Crystal; Symmetry; System; Functional; Remark; Surface formation energy [J/m²]
tetragonal TlS; I4/mcm; (100) surface, 11.5 Å film; BLYP; doubtful: it includes the strain energy of another functional's geometry; 0.02
ordered LiTe₀.₅S₁.₅; P2₁/c; (0 0 1) slab, film thickness 3.8 Å; MACE-MPA-0 (machine-learned potential); -; 0.15
Ni₄Pt₅; I4/mmm; (1 1 0) slab, film thickness 17.0 Å; PET-OMat-S (machine-learned potential); -; 1.97
Mg₂Ca₆O; Fm-3m; (1 1 1) slab, film thickness 5.8 Å; r2SCAN meta-GGA; -; 0.64
Au8InSn2; C2/m; (001) surface, 19.3 Å film; HSE06 hybrid DFT; doubtful: it includes the strain energy of another functional's geometry; 0.55
CaNiIn2; Cmcm; (001) surface, 7.5 Å film; HSE06 hybrid DFT; doubtful: it includes the strain energy of another functional's geometry; 1.13
HgCd₂S₂Te; Imm2; (1 0 0) slab, film thickness 12.9 Å; DFT (PBEsol); -; 0.28
Zn₃AuPt₂; P4/mmm; (1 1 0) slab, film thickness 6.0 Å; HSE06 hybrid DFT; doubtful: it includes the strain energy of another functional's geometry; 1.40
Nb₃TiC₂N₂; I4/mmm; (1 0 0) slab, film thickness 6.6 Å; DFT (PBEsol); -; 1.62
BiInAu; P6₃mc; (10-10) slab, film thickness 7.8 Å; HSE06 hybrid DFT; doubtful: it includes the strain energy of another functional's geometry; 0.36
Ta2Co3Sn; P63/mmc; (10-10) surface, 12.9 Å film; DFT (PBEsol); -; 3.03
Sn₂InMg₇; I4/mmm; (1 0 0) slab, film thickness 4.8 Å; PET-OMat-S (machine-learned potential); -; 0.52
Al₃PAs₂; C2; (1 0 0) slab, film thickness 11.9 Å; DFT-LDA; doubtful: it includes the strain energy of another functional's geometry; 0.97
Ru₃WSi₂; P4/mmm; (1 1 0) slab, film thickness 8.1 Å; HSE06 hybrid DFT; doubtful: it includes the strain energy of another functional's geometry; 2.52
CuAgBaSb₂; P4/nmm; (1 0 0) slab, film thickness 7.1 Å; HISS; doubtful: it includes the strain energy of another functional's geometry; 0.65
Ti₂Zr₂C₃N; R-3m; (11-20) slab, film thickness 4.7 Å; PET-OMAD-S (machine-learned potential); -; 3.48
Ba2CaReO6; I4/m; (100) surface, 11.8 Å film; HSE06 hybrid DFT; doubtful: it includes the strain energy of another functional's geometry; 0.92
NiTa2O6; P42/mnm; (001) surface, 4.5 Å film; r2SCAN meta-GGA; -; 3.03
CdHg4Te5; Imm2; (010) surface, 11.5 Å film; DFT (PBEsol); -; 0.18
NiS₂; Pnnm; (1 0 0) slab, film thickness 18.1 Å; PET-OMat-S (machine-learned potential); -; 0.53
Zn₇Mg₂Sr₃; C2/m; (1 0 0) slab, film thickness 14.0 Å; HSE06 hybrid DFT; doubtful: it includes the strain energy of another functional's geometry; 0.67
NiCo₂Ta; I-4m2; (1 0 0) slab, film thickness 5.4 Å; HSE06 hybrid DFT; doubtful: it includes the strain energy of another functional's geometry; 2.52
Ni₃PdCo; R3m; (11-20) slab, film thickness 6.3 Å; DFT (PBEsol); -; 2.31
GaNiZr₄; P4/mcc; (1 0 1) slab, film thickness 8.2 Å; r2SCAN+rVV10; -; 1.97
GaCu₂Hf₂; P4/mbm; (1 0 1) slab, film thickness 13.2 Å; DFT (PBEsol); -; 2.18
Tl₂RbF₇; Cmmm; (1 0 0) slab, film thickness 13.8 Å; N12; doubtful: it includes the strain energy of another functional's geometry; 0.20
RbEuS2; R-3m; (11-20) surface, 4.1 Å film; TM; doubtful: it includes the strain energy of another functional's geometry; 0.59
ordered Cd₀.₂Zn₀.₈S₀.₆Te₀.₄; Imm2; (0 1 0) slab, film thickness 8.1 Å; MACE-MPA-0+D3(BJ) (machine-learned potential); -; 0.46
PdAu2Sn2; C2/c; (001) surface, 9.8 Å film; DFT (PBEsol); -; 0.92
TlMnCl3; Pnma; (010) surface, 7.5 Å film; PET-OMat-S (machine-learned potential); -; 0.09
InGaTe; P3m1; (11-20) surface, 10.4 Å film; HSE06 hybrid DFT; doubtful: it includes the strain energy of another functional's geometry; 0.25
Pt4AuCu; P4/mmm; (110) surface, 5.9 Å film; r2SCAN meta-GGA; -; 1.88